First-principles data

With r2SCAN + SOC, we obtain for electron carriers in CHo2N2O2 (space group P-3m1) a thermoelectric power (TEP) at 300 K with doping of 1e+18 per cubic centimetre of -455 μV K⁻¹, a thermoelectric power (TEP) at 300 K with doping of 1e+19 per cubic centimetre of -261 μV K⁻¹, a thermoelectric power (TEP) at 300 K with doping of 1e+20 per cubic centimetre of -100 μV K⁻¹ and a thermoelectric power (TEP) at 300 K with doping of 1e+21 per cubic centimetre of -45 μV K⁻¹.
Calculations on holes in the valence band of anti-Ruddlesden-Popper Ba4OSb2 with r2SCAN + SOC (remark: The undoped crystal's own electrons and holes change the coefficient by 10 μV/K or more up to 10¹⁸ per cm³ at 900 K, and the second set's often at heavier doping and lower temperature too. Those values hang on the gap, and on giving electrons and holes the same relaxation time. r2SCAN usually makes a gap too narrow. HSE06 gives these bands a gap of 0.95 eV) yield a thermoelectric power (TEP) at 300 K with doping of 1e+18 per cubic centimetre of 393 μV K⁻¹, a thermoelectric power (TEP) at 300 K with doping of 1e+19 per cubic centimetre of 206 μV K⁻¹, a thermoelectric power (TEP) at 300 K with doping of 1e+20 per cubic centimetre of 67 μV K⁻¹ and a thermoelectric power (TEP) at 300 K with doping of 1e+21 per cubic centimetre of 29 μV K⁻¹.
Calculations on holes in the valence band of lanthanum bismuth oxide LaBi5O9 (space group Cm) with r2SCAN + SOC yield a thermoelectric power (TEP) at 300 K with doping of 1e+18 per cubic centimetre of 699 μV K⁻¹, a thermoelectric power (TEP) at 300 K with doping of 1e+19 per cubic centimetre of 501 μV K⁻¹, a thermoelectric power (TEP) at 300 K with doping of 1e+20 per cubic centimetre of 300 μV K⁻¹ and a thermoelectric power (TEP) at 300 K with doping of 1e+21 per cubic centimetre of 84 μV K⁻¹.
Calculations on electron carriers in calcium yttrium sulfide CaY2S4 (space group Pnma) with HSE06 + SOC yield a thermoelectric power (TEP) at 300 K with doping of 1e+18 per cubic centimetre of -421 μV K⁻¹, a thermoelectric power (TEP) at 300 K with doping of 1e+19 per cubic centimetre of -229 μV K⁻¹ and a thermoelectric power (TEP) at 300 K with doping of 1e+20 per cubic centimetre of -77 μV K⁻¹.
Calculations on electron carriers in barium calcium tantalum oxide BaCaTa2O7 (space group Immm) with HSE06 + SOC yield a thermoelectric power (TEP) at 300 K with doping of 1e+18 per cubic centimetre of -496 μV K⁻¹, a thermoelectric power (TEP) at 300 K with doping of 1e+19 per cubic centimetre of -298 μV K⁻¹, a thermoelectric power (TEP) at 300 K with doping of 1e+20 per cubic centimetre of -117 μV K⁻¹ and a thermoelectric power (TEP) at 300 K with doping of 1e+21 per cubic centimetre of -23 μV K⁻¹.
Calculations on holes in Nd2O2(CN2) (space group P-3m1) with r2SCAN + SOC yield a thermoelectric power (TEP) at 300 K with doping of 1e+18 per cubic centimetre of 727 μV K⁻¹, a thermoelectric power (TEP) at 300 K with doping of 1e+19 per cubic centimetre of 528 μV K⁻¹, a thermoelectric power (TEP) at 300 K with doping of 1e+20 per cubic centimetre of 333 μV K⁻¹ and a thermoelectric power (TEP) at 300 K with doping of 1e+21 per cubic centimetre of 156 μV K⁻¹.
Calculations on holes in the valence band of iridium trifluoride (IrF3) (space group R-3c) with r2SCAN + SOC (remark: The undoped crystal's own electrons and holes change the coefficient by 10 μV/K or more up to 10¹⁸ per cm³ at 900 K, and the second set's often at heavier doping and lower temperature too. Those values hang on the gap, and on giving electrons and holes the same relaxation time. r2SCAN usually makes a gap too narrow. HSE06 gives these bands a gap of 3.11 eV) yield a thermoelectric power (TEP) at 300 K with doping of 1e+18 per cubic centimetre of 667 μV K⁻¹, a thermoelectric power (TEP) at 300 K with doping of 1e+19 per cubic centimetre of 469 μV K⁻¹, a thermoelectric power (TEP) at 300 K with doping of 1e+20 per cubic centimetre of 278 μV K⁻¹ and a thermoelectric power (TEP) at 300 K with doping of 1e+21 per cubic centimetre of 132 μV K⁻¹.
Calculations on holes in the valence band of C4H10CaN2O10 (space group C2/c) with r2SCAN + SOC (remark: The holes are so heavy that they may hop rather than move in bands, which the calculation assumes) yield a thermoelectric power (TEP) at 300 K with doping of 1e+18 per cubic centimetre of 731 μV K⁻¹, a thermoelectric power (TEP) at 300 K with doping of 1e+19 per cubic centimetre of 533 μV K⁻¹, a thermoelectric power (TEP) at 300 K with doping of 1e+20 per cubic centimetre of 334 μV K⁻¹ and a thermoelectric power (TEP) at 300 K with doping of 1e+21 per cubic centimetre of 135 μV K⁻¹.
With HSE06 + SOC, we obtain for electron carriers in Cd3SSe2 (space group Cc) a thermoelectric power (TEP) at 300 K with doping of 1e+18 per cubic centimetre of -236 μV K⁻¹, a thermoelectric power (TEP) at 300 K with doping of 1e+19 per cubic centimetre of -84 μV K⁻¹ and a thermoelectric power (TEP) at 300 K with doping of 1e+20 per cubic centimetre of -23 μV K⁻¹.
Calculations on electrons in Mg5ZnN4 (space group Pmmn) with r2SCAN + SOC yield a thermoelectric power (TEP) at 300 K with doping of 1e+18 per cubic centimetre of -280 μV K⁻¹, a thermoelectric power (TEP) at 300 K with doping of 1e+19 per cubic centimetre of -112 μV K⁻¹ and a thermoelectric power (TEP) at 300 K with doping of 1e+20 per cubic centimetre of -30 μV K⁻¹.
Calculations on electron carriers in CdI2-type magnesium chloride with r2SCAN + SOC yield a thermoelectric power (TEP) at 300 K with doping of 1e+18 per cubic centimetre of -371 μV K⁻¹, a thermoelectric power (TEP) at 300 K with doping of 1e+19 per cubic centimetre of -183 μV K⁻¹ and a thermoelectric power (TEP) at 300 K with doping of 1e+20 per cubic centimetre of -54 μV K⁻¹.
Calculations on electron carriers in orthorhombic calcium hafnate (space group Pnma) with r2SCAN + SOC yield a thermoelectric power (TEP) at 300 K with doping of 1e+18 per cubic centimetre of -496 μV K⁻¹, a thermoelectric power (TEP) at 300 K with doping of 1e+19 per cubic centimetre of -303 μV K⁻¹, a thermoelectric power (TEP) at 300 K with doping of 1e+20 per cubic centimetre of -146 μV K⁻¹ and a thermoelectric power (TEP) at 300 K with doping of 1e+21 per cubic centimetre of -61 μV K⁻¹.
Calculations on holes in BaWTeO5F2 (space group P21/c) with r2SCAN + SOC yield a thermoelectric power (TEP) at 300 K with doping of 1e+18 per cubic centimetre of 619 μV K⁻¹, a thermoelectric power (TEP) at 300 K with doping of 1e+19 per cubic centimetre of 421 μV K⁻¹, a thermoelectric power (TEP) at 300 K with doping of 1e+20 per cubic centimetre of 228 μV K⁻¹ and a thermoelectric power (TEP) at 300 K with doping of 1e+21 per cubic centimetre of 57 μV K⁻¹.
With r2SCAN + SOC, we obtain for holes in the valence band of strontium tantalum nitride Sr2TaN3 (space group Cmc21) a thermoelectric power (TEP) at 300 K with doping of 1e+18 per cubic centimetre of 689 μV K⁻¹, a thermoelectric power (TEP) at 300 K with doping of 1e+19 per cubic centimetre of 491 μV K⁻¹, a thermoelectric power (TEP) at 300 K with doping of 1e+20 per cubic centimetre of 296 μV K⁻¹ and a thermoelectric power (TEP) at 300 K with doping of 1e+21 per cubic centimetre of 127 μV K⁻¹.
With HSE06 + SOC, we obtain for holes in the valence band of La3O7Sb (space group Cmcm) a thermoelectric power (TEP) at 300 K with doping of 1e+18 per cubic centimetre of 624 μV K⁻¹, a thermoelectric power (TEP) at 300 K with doping of 1e+19 per cubic centimetre of 426 μV K⁻¹, a thermoelectric power (TEP) at 300 K with doping of 1e+20 per cubic centimetre of 232 μV K⁻¹ and a thermoelectric power (TEP) at 300 K with doping of 1e+21 per cubic centimetre of 78 μV K⁻¹.
With HSE06 + SOC, we obtain for electrons in Cs2Mg(H2P2O7)2·2H2O (space group P-1) a thermoelectric power (TEP) at 300 K with doping of 1e+18 per cubic centimetre of -403 μV K⁻¹, a thermoelectric power (TEP) at 300 K with doping of 1e+19 per cubic centimetre of -212 μV K⁻¹ and a thermoelectric power (TEP) at 300 K with doping of 1e+20 per cubic centimetre of -68 μV K⁻¹.